With r2SCAN + spin-orbit coupling, we obtain for holes in orthorhombic BeSiN2 (space group Pna21) a highest power factor over relaxation time (300 K) of 17 ×10¹⁰ W/(m K² s), a highest power factor over relaxation time (600 K) of 45 ×10¹⁰ W/(m K² s) and a highest power factor over relaxation time (900 K) of 68 ×10¹⁰ W/(m K² s). With r²SCAN, we obtain for Na3BN2 (space group P21/c) (at 300 K) a cubic forces at classical thermal displacements percent of harmonic of 20, a four phonon percent of heat carrying phonons scattering of 15 and a tunnelling percent of conductivity of 22. Calculations on Li2PtH2 (space group Immm) with r2SCAN + spin-orbit coupling (remark: The undoped crystal's own electrons and holes change the coefficient by 10 μV/K or more up to 10²¹ per cm³ at 300 K, up to 10²¹ at 600 K and up to 10²¹ at 900 K, and the second set's often at heavier doping and lower temperature too. Those values hang on the overlap, and on giving electrons and holes the same relaxation time. r2SCAN can close a real gap. HSE06 gives these bands no gap) yield a undoped Seebeck coefficient (300 K) of 6 μV/K, a undoped Seebeck coefficient (600 K) of 12 μV/K and a undoped Seebeck coefficient (900 K) of 14 μV/K. With r²SCAN, we obtain for La2RhIn8 (space group P4/mmm) (remark: without LO-TO splitting) a highest zone-center phonon frequency of 174 cm⁻¹. With r2SCAN and HSE06, we obtain for BaCu(SO4)2 (space group P-1) a highest polar longitudinal frequency of 1233 cm-1. With r²SCAN, we obtain for Mn5Ga6 (space group C2/m) a highest phonon frequency of 258 cm-1, a mean phonon frequency of 162 cm-1, a Debye temperature of the mean phonon frequency of 311 K, a widest phonon gap of 0 cm-1, a zero point energy of 30.2 meV/atom and an isochoric specific heat at 298 K of 0.375 J/(g K). With r²SCAN, we obtain for ZnAl2Se3S (space group P1) a static dielectric constant of 8.1. Calculations on RbGa3 (space group I-4m2) (at 600 K) with r²SCAN yield a median free path (heat carriers) of 12 nm, a median speed (heat carriers) of 2.1 km/s and a median lifetime (heat carriers) of 5.2 ps. Calculations on Ca3Al2As4 (space group C2/c) with r²SCAN yield a static dielectric constant of 17.7. With HSE06 + spin-orbit coupling, we obtain for electrons as charge carriers in K3MnCrO8 (space group R3m) (remark: The electrons are so heavy that they may hop rather than move in bands, which the calculation assumes) a highest power factor over relaxation time (300 K) of 4.5 ×10¹⁰ W/(m K² s), a highest power factor over relaxation time (600 K) of 4.0 ×10¹⁰ W/(m K² s) and a highest power factor over relaxation time (900 K) of 3.3 ×10¹⁰ W/(m K² s). With r2SCAN+U and HSE06, we obtain for Sr6AlMo3O14 (space group C2) a strongest infrared line of 628 cm-1, a strongest infrared line's intensity of 4150 km/mol, a total infrared intensity of 27246 km/mol and a highest polar longitudinal frequency of 780 cm-1. Calculations on CdSe (space group R3m) with r2SCAN+rVV10 yield a mean linear thermal expansion (200 K) of 2.1 ppm/K, a mean linear thermal expansion (300 K) of 2.7 ppm/K, a mean linear thermal expansion (400 K) of 2.9 ppm/K, a mean linear thermal expansion (500 K) of 3.0 ppm/K, a mean linear thermal expansion (700 K) of 3.1 ppm/K and a mean linear thermal expansion (1000 K) of 3.1 ppm/K. In the lab, CdSe (P63mc) shows a linear thermal expansion coefficient of 3.8 10⁻⁶/K (300 K).